Simulation summary

transition-state theory on optB88-vdW//r2SCAN+rVV10 (no better than guessing on published processes) run on bare Mo(110) versus amorphous Si3N4 with 4.3 NH2 and 4.3 NH per nm², initial uptake of bis(cyclopentadienyl)dihydridomolybdenum with no inhibitor, gas-phase precursor at a pressure of 10 Pa (remark: r2SCAN+rVV10 missed its lab check on sticking probabilities; first steps on ideal surfaces, not a film's selectivity; one patch of a glass that a learned potential made; the slab has a lower form; this approach missed its lab check on selectivity; uptake on Mo(110) may be too high) finished: orders of magnitude by which uptake on Mo(110) is faster than on Si3N4 at 150 °C = 18.5, orders of magnitude by which uptake on Mo(110) is faster than on Si3N4 at 250 °C = 16.1, orders of magnitude by which uptake on Mo(110) is faster than on Si3N4 at 350 °C = 14.3